Calculated properties

Formula & Symmetry & Case & Theory & Remark & Result \\
\hline
2H-molybdenum(IV) selenide & #194 & Mn incorporated on the Mo sublattice & HSE06 & this method missed its lab check & highest thermodynamically stable charge state 1 e \\
paraguanajuatite (bismuth triselenide) & - & interstitial As atom & HSE06 & a lower state may be missing; a further charge may be stable; this method missed its lab check & highest thermodynamically stable charge state 3 e \\
Ga3AlP4 & P-43m & Hf on Al's site, an ordered alloy & r2SCAN with HSE06 band edges & this method missed its lab check & highest thermodynamically stable charge state 1 e; lower limit of the stable charge states -1 e \\
monoclinic ordered Sc$_{0.125}$Al$_{0.875}$N & #8 & Bi incorporated on the Sc sublattice, chemically ordered alloy & HSE06 & - & highest thermodynamically stable charge state 2 e \\
cuprite dicopper oxide & - & interstitial Ag atom & r2SCAN with HSE06 band edges & a lower state may be missing; a further charge may be stable & highest thermodynamically stable charge state 1 e; lower limit of the stable charge states 0.00 e \\
orthorhombic silicon carbodiimide nitride & #41 & Ti incorporated on the C sublattice & HSE06 & a charge may not be stable; a further charge may be stable; the carriers may be the host's own; this method missed its lab check & highest thermodynamically stable charge state 2 e; lower limit of the stable charge states -4 e \\
anatase titania & - & Ag incorporated on the Ti sublattice & HSE06 & a further charge may be stable & highest thermodynamically stable charge state 2 e \\
galena (PbS) & Fm-3m & interstitial Ag & DD-RSH-CAM & a lower state may be missing; this method missed its lab check & highest thermodynamically stable charge state 1 e; lower limit of the stable charge states 0.00 e \\
triclinic ordered GeSe$_{0.25}$S$_{0.75}$ & #2 & Cr incorporated on the Ge sublattice, ordered alloy, host site 2i (neighbors: 2 × S, 1 × Se, ⟨d⟩ = 2.48 Å) & HSE06 & a charge may not be stable; this method missed its lab check & highest thermodynamically stable charge state 1 e; lower limit of the stable charge states -2 e \\
greenockite (cadmium(II) sulfide) & - & Rh incorporated on the Cd sublattice & DD-RSH-CAM & a charge may not be stable & highest thermodynamically stable charge state 2 e; lower limit of the stable charge states -1 e \\
orthorhombic lead zirconium oxide & #55 & interstitial As atom & r2SCAN with HSE06 band edges & a lower state may be missing; a further charge may be stable & highest thermodynamically stable charge state 5 e; lower limit of the stable charge states -3 e \\
GaAl3P4 & P-43m & Be on Ga's site, an ordered alloy & DD-RSH-CAM & this method missed its lab check & highest thermodynamically stable charge state 0.00 e; lower limit of the stable charge states -1 e \\
YAG (yttrium aluminum garnet) & - & Pd incorporated on the Al sublattice, Wyckoff 16a site, 6-fold coordinated by O, mean neighbour distance 1.92 Å & HSE06 & - & highest thermodynamically stable charge state 1 e; lower limit of the stable charge states -3 e \\
CdI2-type hafnium disulphide & - & I incorporated on the S sublattice & r2SCAN+rVV10 with HSE06 band edges & a further charge may be stable; this method missed its lab check & highest thermodynamically stable charge state 1 e; lower limit of the stable charge states 0.00 e \\
tetragonal ordered Mg$_{0.5}$Zn$_{0.5}$Se & #115 & interstitial Ni atom, chemically ordered alloy & HSE06 & a lower state may be missing; a further charge may be stable; this method missed its lab check & highest thermodynamically stable charge state 2 e; lower limit of the stable charge states 0.00 e \\
B-Nb2O5 & C2/c & Ba on Nb's site & HSE06 & - & highest thermodynamically stable charge state 3 e; lower limit of the stable charge states -3 e \\
orthorhombic antimony(III) selenide & - & interstitial Cl atom & DD-RSH-CAM & a lower state may be missing; the guest may have taken a host atom's site; a further charge may be stable; this method missed its lab check & highest thermodynamically stable charge state 3 e \\
Al8SbAs7 & F-43m & Na on Al's site, an ordered alloy, on the 16e site with 4 As neighbours at a mean 2.48 Å & DD-RSH-CAM & a further charge may be stable & highest thermodynamically stable charge state 0.00 e; lower limit of the stable charge states -2 e \\
cristobalite-like germanium(IV) selenide & #122 & interstitial Pt atom & DD-RSH-CAM & a lower state may be missing; a further charge may be stable; this method missed its lab check & highest thermodynamically stable charge state 2 e \\
cubic boron nitride & #216 & Rh incorporated on the B sublattice & DD-RSH-CAM & - & highest thermodynamically stable charge state 2 e; lower limit of the stable charge states -2 e \\
rhombohedral YOF & R-3m & interstitial Ar & r2SCAN with HSE06 band edges & a lower state may be missing; the carriers may be the host's own; a charge may not be stable; a further charge may be stable & highest thermodynamically stable charge state 0.00 e; lower limit of the stable charge states -2 e \\
MgZnO2 & Pmc21 & N on O's site, an ordered alloy, on the 2a site with 2 Mg + 2 Zn neighbours at a mean 1.98 Å & HSE06 & a further charge may be stable; not checked against measurements & highest thermodynamically stable charge state 3 e; lower limit of the stable charge states -1 e \\
zinc-blende ZnS & F-43m & La on Zn's site & r2SCAN with HSE06 band edges & a further charge may be stable; this method missed its lab check & highest thermodynamically stable charge state 1 e; lower limit of the stable charge states 0.00 e \\
isolated F adatom on a freestanding 2H-phase WSe$_{2}$ monolayer biaxially stretched by 4% & - & - & HSE06 & - & q$_{max}$ (stable charge states) 1 e; lower limit of the stable charge-state range -1 e \\
rhombohedral BaTiO3 & R3m & S on O's site & HSE06 & a further charge may be stable & highest thermodynamically stable charge state 4 e; lower limit of the stable charge states 0.00 e \\
t-hafnium dioxide & - & Li incorporated on the Hf sublattice & r2SCAN with HSE06 band edges & a further charge may be stable & highest thermodynamically stable charge state 2 e; lower limit of the stable charge states -3 e \\
c-boron monoarsenide & - & interstitial Ar atom & HSE06 & the carriers may be the host's own; a lower state may be missing; this method missed its lab check & highest thermodynamically stable charge state 1 e; lower limit of the stable charge states 0.00 e \\
wurtzite indium(III) nitride & #186 & interstitial Pd atom & HSE06 & a lower state may be missing; a charge may not be stable; a further charge may be stable; this method missed its lab check & highest thermodynamically stable charge state 2 e \\
tantalum adatom on a free-standing trigonal-prismatic (2H) MoS$_{2}$ monolayer & - & - & HSE06 & - & q$_{max}$ (stable charge states) 1 e; lower limit of the stable charge-state range -1 e \\
ferroelectric LN & - & K incorporated on the Li sublattice & HSE06 & the carriers may be the host's own; a charge may not be stable; a further charge may be stable & highest thermodynamically stable charge state 4 e \\